We ran r2SCAN+U, harmonic on rhombohedral NbCuO3 [R3c] and found that its lowest optical phonon frequency at Γ from r2SCAN+U (negative if imaginary) is 71 cm⁻¹, its highest zone-centre mode frequency from r²SCAN+U, neglecting LO–TO splitting is 840 cm⁻¹, its lowest vibrational frequency among modes that double the unit cell (r2SCAN with Hubbard U, negative for an unstable mode) is 46 cm⁻¹, its imaginary soft-mode frequency from r2SCAN with a Hubbard U correction (most negative value, 0 if none) is 0 cm⁻¹, its maximum phonon frequency (r2SCAN+U) is 840 cm⁻¹ and its r²SCAN+U mean phonon frequency ⟨ω⟩ is 310 cm⁻¹.
When monoclinic Ni4P3O12 [P21/c] is calculated with r2SCAN+U, harmonic, the lowest optical phonon frequency at Γ from r2SCAN+U (negative if imaginary) is 63 cm⁻¹, the highest zone-centre mode frequency from r²SCAN+U, neglecting LO–TO splitting is 1130 cm⁻¹, the lowest vibrational frequency among modes that double the unit cell (r2SCAN with Hubbard U, negative for an unstable mode) is 31 cm⁻¹, the imaginary soft-mode frequency from r2SCAN with a Hubbard U correction (most negative value, 0 if none) is 0 cm⁻¹, the maximum phonon frequency (r2SCAN+U) is 1133 cm⁻¹ and the r²SCAN+U mean phonon frequency ⟨ω⟩ is 466 cm⁻¹.
We ran harmonic phonons (r2SCAN+U, with PBEsol+U's Born charges) on triclinic V4MgO10 [P-1] and found that its lowest optical phonon frequency at Γ from r2SCAN+U (negative if imaginary) is 64 cm⁻¹, its highest zone-centre mode frequency from r²SCAN+U, neglecting LO–TO splitting is 1010 cm⁻¹, its lowest vibrational frequency among modes that double the unit cell (r2SCAN with Hubbard U, negative for an unstable mode) is 23 cm⁻¹, its imaginary soft-mode frequency from r2SCAN with a Hubbard U correction (most negative value, 0 if none) is 0 cm⁻¹, its maximum phonon frequency (r2SCAN+U) is 1060 cm⁻¹ and its r²SCAN+U mean phonon frequency ⟨ω⟩ is 408 cm⁻¹.
We ran harmonic phonons (r2SCAN+U, with PBEsol+U's Born charges) on MgMn2(PO4)2 [P21/c] and found that its lowest optical phonon frequency at Γ from r2SCAN+U (negative if imaginary) is 84 cm⁻¹, its highest zone-centre mode frequency from r²SCAN+U, neglecting LO–TO splitting is 1149 cm⁻¹, its lowest vibrational frequency among modes that double the unit cell (r2SCAN with Hubbard U, negative for an unstable mode) is 49 cm⁻¹, its imaginary soft-mode frequency from r2SCAN with a Hubbard U correction (most negative value, 0 if none) is 0 cm⁻¹, its maximum phonon frequency (r2SCAN+U) is 1159 cm⁻¹ and its r²SCAN+U mean phonon frequency ⟨ω⟩ is 465 cm⁻¹.
When popovite (Cu5O10As2) is calculated with harmonic phonons (r2SCAN+U, with PBEsol+U's Born charges), the lowest optical phonon frequency at Γ from r2SCAN+U (negative if imaginary) is 73 cm⁻¹, the highest zone-centre mode frequency from r²SCAN+U, neglecting LO–TO splitting is 907 cm⁻¹, the lowest vibrational frequency among modes that double the unit cell (r2SCAN with Hubbard U, negative for an unstable mode) is 26 cm⁻¹, the imaginary soft-mode frequency from r2SCAN with a Hubbard U correction (most negative value, 0 if none) is 0 cm⁻¹, the maximum phonon frequency (r2SCAN+U) is 938 cm⁻¹ and the r²SCAN+U mean phonon frequency ⟨ω⟩ is 371 cm⁻¹.
When monoclinic V3GaO9 [C2/c] is calculated with r2SCAN+U, harmonic, the lowest optical phonon frequency at Γ from r2SCAN+U (negative if imaginary) is 39 cm⁻¹, the highest zone-centre mode frequency from r²SCAN+U, neglecting LO–TO splitting is 1043 cm⁻¹, the lowest vibrational frequency among modes that double the unit cell (r2SCAN with Hubbard U, negative for an unstable mode) is 22 cm⁻¹ and the maximum phonon frequency (r2SCAN+U) is 1054 cm⁻¹.
We ran harmonic phonons (r2SCAN+U, with PBEsol+U's Born charges) on monoclinic CuAs2O6 [C2/m] and found that its lowest optical phonon frequency at Γ from r2SCAN+U (negative if imaginary) is 139 cm⁻¹, its highest zone-centre mode frequency from r²SCAN+U, neglecting LO–TO splitting is 754 cm⁻¹, its lowest vibrational frequency among modes that double the unit cell (r2SCAN with Hubbard U, negative for an unstable mode) is -30 cm⁻¹, its imaginary soft-mode frequency from r2SCAN with a Hubbard U correction (most negative value, 0 if none) is -30 cm⁻¹ and its maximum phonon frequency (r2SCAN+U) is 787 cm⁻¹.
We ran harmonic phonons (r2SCAN+U, with PBEsol+U's Born charges) on triclinic Mn3CrP4O16 [P1] and found that its lowest optical phonon frequency at Γ from r2SCAN+U (negative if imaginary) is 78 cm⁻¹, its highest zone-centre mode frequency from r²SCAN+U, neglecting LO–TO splitting is 1200 cm⁻¹, its lowest vibrational frequency among modes that double the unit cell (r2SCAN with Hubbard U, negative for an unstable mode) is 55 cm⁻¹, its imaginary soft-mode frequency from r2SCAN with a Hubbard U correction (most negative value, 0 if none) is 0 cm⁻¹, its maximum phonon frequency (r2SCAN+U) is 1207 cm⁻¹ and its r²SCAN+U mean phonon frequency ⟨ω⟩ is 500 cm⁻¹.
We ran harmonic phonons (r2SCAN+U, with PBEsol+U's Born charges) on cubic CrCu6O8 [Fm-3m] (element: Cr) and found that its lowest optical phonon frequency at Γ from r2SCAN+U (negative if imaginary) is 101 cm⁻¹, its highest zone-centre mode frequency from r²SCAN+U, neglecting LO–TO splitting is 642 cm⁻¹, its lowest vibrational frequency among modes that double the unit cell (r2SCAN with Hubbard U, negative for an unstable mode) is 74 cm⁻¹, its imaginary soft-mode frequency from r2SCAN with a Hubbard U correction (most negative value, 0 if none) is 0 cm⁻¹, its maximum phonon frequency (r2SCAN+U) is 662 cm⁻¹ and its r²SCAN+U mean phonon frequency ⟨ω⟩ is 365 cm⁻¹.
When monoclinic Mn7Sr7O20 [P2/m] is calculated with harmonic phonons (r2SCAN+U, with PBEsol+U's Born charges), the lowest optical phonon frequency at Γ from r2SCAN+U (negative if imaginary) is 98 cm⁻¹, the r²SCAN+U mean phonon frequency ⟨ω⟩ is 323 cm⁻¹, the zero-point energy (r2SCAN+U) is 60.0 meV atom⁻¹, the maximum phonon frequency (r2SCAN+U) is 768 cm⁻¹ and the harmonic volumetric phonon heat capacity ρc_v at 298 K calculated with r²SCAN+U is 2.895 MJ/(m³·K).
We ran harmonic phonons (r2SCAN+U, with PBEsol+U's Born charges) on BaMn2O4 [P21/c] and found that its lowest optical phonon frequency at Γ from r2SCAN+U (negative if imaginary) is 67 cm⁻¹, its highest zone-centre mode frequency from r²SCAN+U, neglecting LO–TO splitting is 613 cm⁻¹, its lowest vibrational frequency among modes that double the unit cell (r2SCAN with Hubbard U, negative for an unstable mode) is 51 cm⁻¹, its imaginary soft-mode frequency from r2SCAN with a Hubbard U correction (most negative value, 0 if none) is 0 cm⁻¹, its maximum phonon frequency (r2SCAN+U) is 684 cm⁻¹ and its r²SCAN+U mean phonon frequency ⟨ω⟩ is 328 cm⁻¹.
We ran harmonic phonons (r2SCAN+U, with PBEsol+U's Born charges) on Ruddlesden-Popper Mn2K3F7 and found that its lowest optical phonon frequency at Γ from r2SCAN+U (negative if imaginary) is 58 cm⁻¹, its highest zone-centre mode frequency from r²SCAN+U, neglecting LO–TO splitting is 431 cm⁻¹, its lowest vibrational frequency among modes that double the unit cell (r2SCAN with Hubbard U, negative for an unstable mode) is -36 cm⁻¹, its imaginary soft-mode frequency from r2SCAN with a Hubbard U correction (most negative value, 0 if none) is -36 cm⁻¹ and its maximum phonon frequency (r2SCAN+U) is 510 cm⁻¹.
When monoclinic FeSrTeO6 [C2] is calculated with harmonic phonons (r2SCAN+U, with PBEsol+U's Born charges), the lowest optical phonon frequency at Γ from r2SCAN+U (negative if imaginary) is 124 cm⁻¹, the highest zone-centre mode frequency from r²SCAN+U, neglecting LO–TO splitting is 716 cm⁻¹, the lowest vibrational frequency among modes that double the unit cell (r2SCAN with Hubbard U, negative for an unstable mode) is 31 cm⁻¹, the imaginary soft-mode frequency from r2SCAN with a Hubbard U correction (most negative value, 0 if none) is 0 cm⁻¹, the maximum phonon frequency (r2SCAN+U) is 726 cm⁻¹ and the r²SCAN+U mean phonon frequency ⟨ω⟩ is 368 cm⁻¹.
We ran harmonic phonons (r2SCAN+U, with PBEsol+U's Born charges) on monoclinic VTi2O5 [C2/c] and found that its lowest optical phonon frequency at Γ from r2SCAN+U (negative if imaginary) is 154 cm⁻¹, its r²SCAN+U mean phonon frequency ⟨ω⟩ is 379.7 cm⁻¹, its zero-point energy (r2SCAN+U) is 70.6 meV atom⁻¹ and its top of the r²SCAN+U phonon spectrum is 788 cm⁻¹.
When triclinic V4MgCu3O14 [P1] is calculated with harmonic phonons (r2SCAN+U, with PBEsol+U's Born charges), the lowest optical phonon frequency at Γ from r2SCAN+U (negative if imaginary) is 56 cm⁻¹, the r²SCAN+U mean phonon frequency ⟨ω⟩ is 394 cm⁻¹, the zero-point energy (r2SCAN+U) is 73.3 meV atom⁻¹, the maximum phonon frequency (r2SCAN+U) is 1015 cm⁻¹, the one-dimensional root-mean-square displacement of copper at 0 K from r2SCAN+U is 0.0442 Å and the r2SCAN+U mean force constant of Cu is 190.3 N/m.
When tetragonal CoCs3Br5 [I4/mcm] is calculated with harmonic phonons (r2SCAN+U, with PBEsol+U's Born charges), the lowest optical phonon frequency at Γ from r2SCAN+U (negative if imaginary) is 21 cm⁻¹, the highest zone-centre mode frequency from r²SCAN+U, neglecting LO–TO splitting is 243 cm⁻¹, the lowest vibrational frequency among modes that double the unit cell (r2SCAN with Hubbard U, negative for an unstable mode) is 17 cm⁻¹, the imaginary soft-mode frequency from r2SCAN with a Hubbard U correction (most negative value, 0 if none) is 0 cm⁻¹, the maximum phonon frequency (r2SCAN+U) is 253 cm⁻¹ and the r²SCAN+U mean phonon frequency ⟨ω⟩ is 80 cm⁻¹.